Calculated properties

With r2SCAN+rVV10, we obtain for a substrate-free Hf0.5Zr0.5O2 film 5 cation layers thick, cut parallel to the (110) plane of the monoclinic P21/c crystal (alternating Hf and Zr planes, bare surfaces) (remark: not checked against measurements; the k-mesh can miss a band edge) an ionization potential (IP) at the face with the higher vacuum level of 5.70 eV, an E_vac − E_VBM at the surface with the lower E_vac of 5.60 eV, an electron affinity (EA) at the higher-vacuum-level face of 1.87 eV, an electron affinity Eea of the termination with the lower vacuum energy of 1.78 eV and a calculated band gap Eg (counting any surface states) of 3.83 eV.